First-principles data

According to DFT (LDA), 1T-zirconium(IV) telluride (P-3m1) has a volume of 28.5 Å³ per atom.
At the MS-PBEl level, In2STe2 (I41md) shows a volume of 42.2 Å³ per atom.
According to PBEsol+D3(BJ), ordered Cd0.5Zn0.5Te (R3m) has a volume of 29.9 Å³ per atom.
According to PET-MAD-S 1.6 (machine-learned potential), BiTeF (P63mc) (under biaxial strain of -2% in the (0001) plane) has a volume of 27.5 Å³ per atom.